First-principles data

1. third intermediate in the aqueous cleavage of the Si-H bond of SiH(NH2)2-H (a cluster model of hydrogen-rich nitride or polysilazane) by F⁻, 3 further explicit waters, etchant at 1 mol/L, associative path; at this point: with the bond broken and a new group on the center: ωB97M-V/SMD//B3LYP-D4 intrinsic atomic orbital charge on the central Si 1.61 e, intrinsic atomic orbital charge on the leaving H -0.64 e
2. second intermediate (Int2) for NH2O⁻ attack on SiH(GeH3)(OH)-GeH3 (a cluster representing SiGe) leading to Si–Ge bond rupture in water, 3 further explicit waters, etchant at 1 mol/L, associative path; at this point: with the bond broken and a new group on the center: ωB97M-V/SMD//B3LYP-D4 intrinsic atomic orbital charge on the central Si 1.24 e, intrinsic atomic orbital charge on the leaving Ge -0.36 e